Compound	Space group	Case	Theory	Result
YAgTe2	P-421m, no. 113	Vac(Te) center, in the growth that favours it most	r2SCAN+rVV10 with HSE06 band edges	ΔEf(q = +2) with the Fermi energy at the VBM 1.80 eV; ΔEf(q = +1) with the Fermi energy at the VBM 2.80 eV; ΔEf(q = 0) with the Fermi energy at the VBM 2.90 eV
VWO4	Cmmm, no. 65	-	r²SCAN	density of states at the Fermi level with spin-orbit coupling 0.26 per eV per atom; cohesive energy with SOC 6.33 eV/atom
2H-MoSeS	P63mc	Se vacancy	r2SCAN+rVV10 with HSE06 band edges	spectral width of the emission at room temperature (h⁺ capture, initial q = -1) 0.16 eV
BiRuSbO6	P-31c, no. 163	(0001) surface, top layer half a layer of Bi, then 3 O, from the bulk band edges	r²SCAN	electron affinity 3.7 eV